## rhombohedral CaPdGaSn (R3m, no. 160)
r²SCAN results
optical absorption per unit volume of a small spherical particle in water between 400 and 700 nm: 24 μm²/μm³
optical absorption per unit volume of a small spherical particle in water between 700 and 1350 nm: 7.1 μm²/μm³

## monoclinic Y₄CuTe₂Se (P2/m, no. 10)
r²SCAN+rVV10 results
compression modulus: 67 GPa

## monoclinic C₈H₁₇NO₂ (P2₁, no. 4)
r²SCAN+rVV10 results
bulk modulus divided by modulus of rigidity: 2.03
longitudinal sound velocity vL: 4.65 km s⁻¹
transverse wave speed cT: 2.54 km s⁻¹
average sound velocity: 2.83 km s⁻¹
Debye temp.: 432 K
κph,min: 1.4 W/m-K

## Ta2Nb5Ir (I4/mmm)
r²SCAN results
average Bader charge of Ta: -0.06 e
average Bader charge of Nb: 0.42 e
average Bader charge of Ir: -1.97 e

## FeSi-type PdGa
r²SCAN results
average Bader charge of Pd: -0.55 e
average Bader charge of Ga: 0.55 e

## monoclinic CuOsBr₆ (C2/m, no. 12)
r²SCAN+U+rVV10 results
average volume per atom: 26.9 A^3/atom

## orthorhombic U₂O(PO₄)₂ (Cmce, no. 64)
HSE results
theoretical Eg (direct): 3.58 eV

## tetragonal Tl₄TeCl₂ (I4̄2d, no. 122)
r²SCAN+rVV10 results
formation energy: -0.81 eV atom⁻¹

## monoclinic ordered Ca₃Sb₁.₅P₀.₅ (P2₁/c, no. 14)
r²SCAN+rVV10 results
E_hull: 63 meV/atom
cohesive energy: 3.71 eV atom⁻¹
density: 3.24 g/cm³
DFT+SOC formation energy: -1.191 eV atom⁻¹

## trigonal Ca₃Fe₃SbSi₂O₁₄ (P321, no. 150)
HSE results
largest unsigned sphere-projected magnetic moment among iron sites: 3.88 μ_B
largest unsigned sphere-projected magnetic moment among oxygen sites: 0.15 μ_B

## tetragonal TaNb₂B₂ (P4/mbm, no. 127)
r²SCAN results
resistivity–mean free path product along the worst axis: 18.4 ×10⁻¹⁶ Ω m²

## tetragonal NaHg₂TcO₄ (I4̄m2, no. 119)
HSE results
theoretical band gap: 2.02 eV

## hexagonal Pt₂Zn₃Ge₂ (P6₃/mmc, no. 194)
r²SCAN results
imaginary part of the dielectric constant due to interband transitions at 0.5 eV: 61
imaginary part of the dielectric constant due to interband transitions at 0.75 eV: 50
imaginary part of the dielectric constant due to interband transitions at 1 eV: 34
imaginary part of the dielectric constant due to interband transitions at 1.25 eV: 21
imaginary part of the dielectric constant due to interband transitions at 1.5 eV: 22
imaginary part of the dielectric constant due to interband transitions at 2 eV: 22

## orthorhombic BaCa₂MnSe₄ (Cmcm, no. 63)
r²SCAN+rVV10 results
average volume per atom: 27.4 A^3/atom

## orthorhombic RbNaPtP₂ (Cmcm, no. 63)
HSE results
theoretical band gap: 1.00 eV

## monoclinic Li₂Pb₃Cl₈ (C2/m, no. 12)
r²SCAN+rVV10 results
effective mass of electrons along the crystallographic b axis: 0.52 m_0
me* at 2° from c: 0.68 m_0
electron effective mass at 2° from the normal to the bc plane: 22 m_0

## Co5Pt7 (Cm)
r²SCAN results
Fermi-level density of states g(EF) in the presence of SOC: 0.66 per eV per atom
spin-orbit-corrected cohesive energy E_coh: 5.02 eV atom⁻¹

## BaAu5In (I-4m2)
r²SCAN results
remark: metallic, and in good metals electrons carry most of the heat
bulk modulus divided by modulus of rigidity: 4.96
longitudinal sound velocity vL: 2.89 km s⁻¹
transverse wave speed cT: 1.15 km s⁻¹
average sound velocity: 1.30 km s⁻¹
Debye temp.: 139 K
κph,min: 0.37 W/m-K

## monoclinic ordered CaI₀.₅Cl₁.₅ (C2/m, no. 12)
r²SCAN + SOC results
spin splitting of the valence band: 0.00 meV
valence-band spin-splitting coefficient α: 0.00 eV Å
spin splitting ΔCB: 0.00 meV
linear spin-splitting coefficient of the conduction band: 0.00 eV Å

## monoclinic C₆H₂₀N₂S₆ (P2/c, no. 13)
r²SCAN + SOC results
spin splitting of the valence band: 0.00 meV
valence-band spin-splitting coefficient α: 0.00 eV Å
spin splitting ΔCB: 0.00 meV
linear spin-splitting coefficient of the conduction band: 0.00 eV Å

## Y3CuZn3 (C2/m)
r²SCAN results
number of 4d electrons per yttrium atom in filled states: 2.4
EF-referenced center of mass of the occupied Y 4d partial DOS: -1.61 eV
number of 3d electrons per copper atom in filled states: 9.7
EF-referenced center of mass of the occupied Cu 3d partial DOS: -3.18 eV
number of 3d electrons per zinc atom in filled states: 9.9
EF-referenced center of mass of the occupied Zn 3d partial DOS: -7.30 eV

## cubic Ba₂CaAsO₆ (Fm3̄m, no. 225)
r²SCAN results
compression modulus: 122 GPa

## Mg2CoSn2 (P21/m)
r²SCAN results
46 component of the elastic stiffness tensor in Voigt notation: 3.5 GPa

## orthorhombic Bi₂ZrS₅ (Cmcm, no. 63)
r²SCAN+rVV10 shifted to the HSE06 gap results
refractive index n along [100] at λ = 589 nm: 3.87
n (E ∥ b, λ = 589 nm): 3.32
refractive index along the c axis at 589 nm: 4.09